Calculated properties

crystal	space group	case	functional	average DOS within approximately ±0.4 eV of the Fermi level [states/eV per atom]	E(ε) − E(0) [meV/atom]	applied uniaxial stress (σ > 0 for tension) [GPa]
TiW2Mo4Al	R3m	under uniaxial strain of -2% in the [0001] direction	r²SCAN	0.777	5.743	-5.846